DFT results

r2SCAN+rVV10//rev-vdW-DF2 gives the decomposition of surface-bound CoCl₂ to surface-bound CoCl and chlorine adatom on Co(0001) (remark: the same calculation in rev-vdW-DF2 missed its lab check; it probably has a faster way to split) a forward activation barrier from the adsorbed reactant of 0.10 eV and an ETS − E(gas-phase reactant) of -3.01 eV.
RPBE//rev-vdW-DF2 predicts that Al(CH₃CH(CH₂)CH₃)Br₂* → AlBr₂* + CH₃CH(CH₂)CH₃* on Al₃Sc(111) (mixed Al/Sc termination) has a forward activation barrier from the adsorbed reactant of 1.05 eV and an ETS − E(gas-phase reactant) of 0.30 eV.
rev-vdW-DF2 gives the decomposition of surface-bound C₂H₄ to surface-bound CH₂CH and H on Ir(111) with 7.8 coadsorbed CH per nm² (simulation cell of 1.03 nm² in the surface plane) (remark: this method missed its lab check on clean surfaces' barriers) a forward activation barrier from the adsorbed reactant of 0.52 eV, an Ea of the reverse step, with the products adsorbed apart as the reference of 0.49 eV and a transition-state destabilization relative to the clean surface, both energies referenced to the gas (positive = less stable) of 0.62 eV.
rev-vdW-DF2 predicts that the reaction Ru(tmm)(CO)3* → Ru(CH2C(CH)CH2)(CO)3* + H* on Ru(0001) precovered with 7.5 H per nm² (1.59 nm² cell, tmm: trimethylenemethane) (remark: this method missed its lab check on clean surfaces' barriers; an adsorbed state may be short-lived) has a forward activation barrier from the adsorbed reactant of 0.29 eV.
rev-vdW-DF2 gives the reaction CO* → C* + O* on Al/Ni-terminated NiAl(110) precovered with 8.5 CO per nm² (simulation cell of 0.94 nm² in the surface plane) (remark: this method missed its lab check on clean surfaces' barriers; the barrier may be too high, as the path starts above the reactants' lowest state; the saddle has no imaginary mode on a rigid slab; the surface itself rearranges; the saddle is mainly another motion than the bond's breaking) a forward activation barrier from the adsorbed reactant of 1.79 eV, an ETS − E(gas-phase reactant) of 1.44 eV and a transition-state destabilization relative to the clean surface, both energies referenced to the gas (positive = less stable) of 1.16 eV.
RPBE//rev-vdW-DF2 gives the reaction Al(N(CH3)2)(Me-amd)* → Al(N(CH3)2)* + Me-amd* on Al-terminated θ-CuAl2(001) (Me-amd: N,N'-dimethylacetamidinate) a forward activation barrier from the adsorbed reactant of 0.30 eV.
RPBE//rev-vdW-DF2 gives the reaction cyclo[CH2CH2CH2CH2CH]* → cyclo[CH2CH2CH2CHCH]* + H* on Ni-terminated δ-Ni2Si(100) (axes b < a < c) a forward activation barrier from the adsorbed reactant of 0.09 eV.
optB88-vdW//rev-vdW-DF2 gives SiClF₃(a) → SiF₃(a) + Cl(a) on the Si-terminated (101̄2) face of NbSi₂ (remark: the same calculation in rev-vdW-DF2 missed its lab check) a forward activation barrier from the adsorbed reactant of 0.49 eV and an ETS − E(gas-phase reactant) of 0.13 eV.
optB88-vdW//rev-vdW-DF2 gives the fragmentation of a C6 chain adsorbed on Mo(321) into 2 surface-bound CCC species (chain-C6: a chain of bare carbon atoms) (remark: the same calculation in rev-vdW-DF2 missed its lab check) a forward activation barrier from the adsorbed reactant of 0.92 eV.
RPBE//rev-vdW-DF2 predicts that cleavage of hydrogen from surface-bound SiHI, with SiI and H both staying adsorbed, on tetragonal MoSi₂(112) terminated by silicon (remark: the surface itself rearranges) has a forward activation barrier from the adsorbed reactant of 0.59 eV.
rev-vdW-DF2 predicts that the decomposition of surface-bound CH₃NH₂ to surface-bound CH₃ and NH₂ on aluminum-terminated Al₃Ti(110) (remark: this method missed its lab check) has a forward activation barrier from the adsorbed reactant of 1.94 eV and an ETS − E(gas-phase reactant) of 0.90 eV.
rev-vdW-DF2 predicts that the reaction IrH(PF3)2* → IrH(PF3)* + PF3* on Al/Ir-terminated IrAl(110) (remark: this method missed its lab check; only an estimate, as no saddle converged) has a forward activation barrier from the adsorbed reactant of 0.94 eV.
RPBE//rev-vdW-DF2 predicts that SiBr₂I(a) → SiBr₂(a) + I(a) on the Si-terminated (110) face of Mo₃Si has a forward activation barrier from the adsorbed reactant of 0.15 eV.
r2SCAN+rVV10//rev-vdW-DF2 gives the reaction Al(hfac)(CH3)* → Al(CH3)* + hfac* on Cu(111) (hfac: hexafluoroacetylacetonate) (remark: the same calculation in rev-vdW-DF2 missed its lab check) a forward activation barrier from the adsorbed reactant of 1.57 eV.
optB88-vdW//rev-vdW-DF2 gives the reaction SiC* → C* + Si* on Si-terminated MnP-type RhSi(011) (axes b < a < c) (remark: the same calculation in rev-vdW-DF2 missed its lab check; the surface itself rearranges) a forward activation barrier from the adsorbed reactant of 0.42 eV.
rev-vdW-DF2 gives AlH₂Br(a) → AlHBr(a) + H(a) on the Al-terminated (110) face of Al₃Ta (remark: this method missed its lab check; the top lies below the separated reactants or products) a forward activation barrier from the adsorbed reactant of 0.54 eV and an ETS − E(gas-phase reactant) of -1.63 eV.
r2SCAN+rVV10//rev-vdW-DF2 predicts that cleavage of iodine from surface-bound SiBr₂I, with SiBr₂ and I both staying adsorbed, on tetragonal WSi₂(112) terminated by silicon (remark: the same calculation in rev-vdW-DF2 missed its lab check) has a forward activation barrier from the adsorbed reactant of 0.11 eV.
optB88-vdW//rev-vdW-DF2 gives the reaction Hf(N(CH3)2)2(NH2)* → Hf(N(CH3)2)(NH2)* + N(CH3)2* on Hf/N-terminated HfN(100) (remark: the same calculation in rev-vdW-DF2 missed its lab check; the program warned about an electronic state) a forward activation barrier from the adsorbed reactant of 0.76 eV.
r2SCAN+rVV10//rev-vdW-DF2 predicts that the reaction cyclo[C(CCH)CCHCHCH]* → cyclo[C(C)CCHCHCH]* + CH* on Ni/Si-terminated NiSi(111) (remark: the same calculation in rev-vdW-DF2 missed its lab check; a much lower path may exist) has a forward activation barrier from the adsorbed reactant of 2.15 eV.
RPBE//rev-vdW-DF2 gives the decomposition of surface-bound C₂H₄ to surface-bound CH₂CH and hydrogen adatom on Rh(211) a forward activation barrier from the adsorbed reactant of 0.48 eV and an ETS − E(gas-phase reactant) of -0.45 eV.
RPBE//rev-vdW-DF2 gives CHNC* → CH* + CN* over the Si-terminated (011) facet of IrSi (b < a < c) a forward activation barrier from the adsorbed reactant of 1.15 eV.
RPBE//rev-vdW-DF2 gives the reaction star-C4* → CCC* + C* on Si-terminated C54-TiSi2(111) (star-C4: three bare carbon atoms around a fourth) (remark: the surface itself rearranges) a forward activation barrier from the adsorbed reactant of 1.04 eV.
RPBE//rev-vdW-DF2 predicts that the reaction CH3C(CH2)C(CH3)CH3* → dmbd* + H* on Ru/Si-terminated CsCl-type RuSi(110) (dmbd: 2,3-dimethylbutadiene) has a forward activation barrier from the adsorbed reactant of 0.65 eV.
optB88-vdW//rev-vdW-DF2 gives the formation of MoO* and NH₃* from MoO(NH₃)* on the Mo/N-terminated (001) facet of β-phase Mo₂N (remark: the same calculation in rev-vdW-DF2 missed its lab check) a forward activation barrier from the adsorbed reactant of 1.12 eV.
RPBE//rev-vdW-DF2 gives PH₂(a) → PH(a) + H(a) on the Si-terminated (111) face of CoSi₂ (remark: the barrier may be too low, as DFT didn't follow the whole path) a forward activation barrier from the adsorbed reactant of 0.51 eV.
rev-vdW-DF2 gives Al(CH₃)₃Br* dissociation into Al(CH₃)₂Br* and CH₃* on W(110) (remark: this method missed its lab check; a bond is so stretched that an adsorbate may be little more than its pieces; a reactant or product has no intact minimum) a forward activation barrier from the adsorbed reactant of 0.03 eV.
rev-vdW-DF2 gives the reaction cyclo[CH(SiCl₂)CHCHCHCH]* → cyclo[CH(SiCl)CHCHCHCH]* + Cl* on Si-terminated TaSi₂(101̄2) (remark: this method missed its lab check) a forward activation barrier from the adsorbed reactant of 0.32 eV.
RPBE//rev-vdW-DF2 gives SiBr₂Cl₂(a) → SiBr₂Cl(a) + Cl(a) on the Si-terminated (110) face of Mo₅Si₃ (remark: the reactant is unbound in this method, so this means little) a forward activation barrier from the adsorbed reactant of 0.76 eV.
RPBE//rev-vdW-DF2 gives AlH(CH₃)I* → AlHI* + CH₃* on Al-terminated γ-TiAl(110) a forward activation barrier from the adsorbed reactant of 0.40 eV and an ETS − E(gas-phase reactant) of -0.84 eV.
RPBE//rev-vdW-DF2 gives CH₃NH₂* → CH₂NH₂* + H* on Si-terminated HfSi(210) (b < c < a) a forward activation barrier from the adsorbed reactant of 1.50 eV and an ETS − E(gas-phase reactant) of 0.59 eV.
RPBE//rev-vdW-DF2 predicts that the reaction HiPr-amd* → iPr-amd* + H* on Si-terminated NiSi2(111) (HiPr-amd: N,N'-diisopropylacetamidine, iPr-amd: N,N'-diisopropylacetamidinate) has a forward activation barrier from the adsorbed reactant of 0.87 eV and an ETS − E(gas-phase reactant) of 0.93 eV.
optB88-vdW//rev-vdW-DF2 gives breakdown of Ti(NH₂)(HF)F₃ already adsorbed on N/Ti-terminated TiN(100) into Ti(NH₂)F₃* and HF* (remark: the same calculation in rev-vdW-DF2 missed its lab check; freeing the products takes more than this barrier; a reactant or product has no intact minimum) a forward activation barrier from the adsorbed reactant of 0.18 eV.